Simulation summary

compound & system & theory & result \\
\hline
rutile iridium oxide & +2% uniaxial strain along [001] & PBEsol & density of states within about 0.2 eV of the Fermi level 0.470 states/eV per atom; energy relative to the unstrained cell 6.821 meV/atom; uniaxial stress, positive in tension 10.54 GPa \\
hexagonal molybdenum phosphide & +2% biaxial strain in the (0001) plane, other dimensions held & PBEsol & density of states within about 0.2 eV of the Fermi level 0.433 states/eV per atom; mean Fermi velocity 5.734 10⁵ m/s; energy relative to the unstrained cell 16.22 meV/atom; mean in-plane stress, positive in tension 9.087 GPa \\